Computed values

We ran GGA-PBEsol on the (110) surface of rock-salt YSb (space group Fm-3m) (6.5 Å film) and found that its DOS within ~0.2 eV of EF is 0.452 states/eV per atom.